Computed values

Compound  System  Theory  Remark  Result
CH3OH(ads) → CH3(ads) + OH(ads) on Mo(110) at an acac precoverage of 2.3 nm⁻²  1.75 nm² cell, acac: acetylacetonate  RPBE//rev-vdW-DF2  the layer rearranges into a lower form than its reference; the layer has a lower arrangement that the search missed; the barrier may be too low, as DFT didn't follow the whole path  reverse activation barrier from the separately adsorbed products 2.58 eV
H transfer from adsorbed CH3CH2I to the surface, leaving adsorbed CH3CHI, on Ir(111) already bearing 1.9 MeCp ligands per square nanometer  1.61 nm² cell  RPBE//rev-vdW-DF2  the barrier may be too high, as the path starts above the reactants' lowest state  reverse activation barrier from the separately adsorbed products 1.08 eV
Ni(CO)4_ad → Ni(CO)3_ad + CO_ad on Ni-precovered NiSi2(111) (Si-term., 15.6 Ni_ad/nm²)  1.15 nm² cell  r²SCAN+rVV10//rev-vdW-DF2  the same calculation in rev-vdW-DF2 missed its lab check on clean surfaces' barriers; the saddle is mainly another motion than the bond's breaking  reverse activation barrier from the separately adsorbed products 2.99 eV; E_a,app (from the gas-phase reactant) -1.42 eV
Si3H8(ads) → SiH3SiHSiH3(ads) + H(ads) on Si-terminated tetragonal MoSi2(112), (CH3)3CN-precovered at 2.4 nm⁻²  1.65 nm² cell  r²SCAN+rVV10//rev-vdW-DF2  the same calculation in rev-vdW-DF2 missed its lab check on clean surfaces' barriers; the layer rearranges into a higher form than its reference, and a lower one may exist; the barrier may be too low, as DFT didn't follow the whole path  reverse activation barrier from the separately adsorbed products 1.88 eV